| formula | symmetry | case | method | remark | substitution energy E$_{sub}$ [eV] |
|---|---|---|---|---|---|
| Ti$_{3}$TaAl$_{2}$C$_{2}$ | P3m1, trigonal | $\mathrm{Hf_{Ti}}$ center (site 2 of 3), site fraction 1/12 | PET-MAD-S 1.6 (machine-learned potential) | - | 0.24 |
| rutile GeO2 | P42/mnm | Te substituting for O, 1 in 32 | DFT-r2SCAN | - | 10.31 |
| Fe$_{7}$CoB$_{4}$ | Amm2, orthorhombic | $\mathrm{Cr_{Fe}}$ center (site 2 of 5), site fraction 1/21 | DFT-HSE06 | - | 0.84 |
| C15 TaCo$_{2}$ | Fd$\bar{3}$m, cubic | $\mathrm{Sb_{Co}}$ center, site fraction 1/16 | DFT-PBEsol | - | 0.57 |
| TiTa$_{2}$Mo$_{6}$ | P$\bar{3}$1m, trigonal | $\mathrm{Mn_{Mo}}$ center, site fraction 1/18 | DFT-r2SCAN | - | 0.86 |
| Y$_{2}$ScTe$_{2}$ | P4/mbm, tetragonal | $\mathrm{Hf_{Y}}$ center, site fraction 1/12 | DFT-r2SCAN | - | 1.72 |
| TaPt$_{3}$S$_{4}$Se$_{4}$ | P3m1, trigonal | $\mathrm{I_{S}}$ center (site 4 of 4), site fraction 1/12 | DFT-r2SCAN | doubtful: it includes the strain energy of another functional's geometry | 0.60 |
| RuIr$_{3}$ | P6$_{3}$/mmc, hexagonal | $\mathrm{Ni_{Ir}}$ center, site fraction 1/18 | DFT-PBEsol | - | 0.14 |